Simulation summary

In3Al2SbAs4 in Cm | r²SCAN | m_e*: 0.06 m_0
Sn4GeTe5 in I4 | r²SCAN | m_e*: 0.19 m_0
InSe (indium monoselenide), 2D form | r²SCAN | m_e*: 0.19 m_0
Sr3CaS4 in P4/mmm | PBEsol (remark: doubtful) | m_e*: 0.40 m_0
LaLuGa2O6 in R32 | r2SCAN+D3(BJ)-ATM | m_e*: 0.44 m_0
GaGeSe in R-3m | r2SCAN+D3(BJ) | m_e*: 0.10 m_0
YScNb2O8 in P2 | mBJ (remark: doubtful) | m_e*: 2.71 m_0
BaTiV2O8 in P-3m1 | vdW-DF3-opt1 | m_e*: 1.05 m_0
Ag2Al6AsP3Te4 in Fmm2 | PBEsol | m_e*: 0.39 m_0
In2Ga4Te5Se in Cm | r2SCAN+D3(BJ) | m_e*: 0.21 m_0
ZnSnSiO5 in C2/c | r²SCAN | m_e*: 0.35 m_0
TlAu3O6 in C2/m | r2SCAN+D3(BJ) | m_e*: 1.52 m_0
Ca3Ga2P4 in C2/c | r²SCAN | m_e*: 0.42 m_0
Al3AsSb2 in I-4m2 | TASK | m_e*: 0.27 m_0
MoTe2 (molybdenum ditelluride) in P-6m2, 2D form, number of layers: 2 | HISS (remark: doubtful) | m_e*: 0.45 m_0
Fr2TlAlF6 in Fm-3m | PBEsol | m_e*: 1.08 m_0
InGa3Al2P3Sb2As in P1 | r²SCAN | m_e*: 0.19 m_0
Y3BiMo4N12 in C2 | PBEsol | m_e*: 1.22 m_0
Pb3Sn2S3Se2 in I4mm | GAM | m_e*: 0.56 m_0
W3Se5Te in Cm | r2SCAN+D3(BJ) | m_e*: 0.68 m_0
AgZn2GaSe4 in Fmm2 | r2SCAN+D3(BJ) | m_e*: 0.11 m_0
Cd3Zn2SeTe4 in Imm2 | r²SCAN | m_e*: 0.10 m_0
ScNbCo2Sb2 in Pmn2_1 | PBEsol | m_e*: 1.32 m_0
K2MgSnS4 in I-42m | GAM | m_e*: 0.40 m_0